crystal, symmetry, theory, "electrons per atom (filled shells, P 3p)", "band centre from the Fermi level (filled shells, P 3p) [eV]", "electrons per atom (filled shells, Se 4p)", "band centre from the Fermi level (filled shells, Se 4p) [eV]"
Sc6GeP2Se3, #12, r²SCAN, 4.1, -3.51, 4.8, -4.63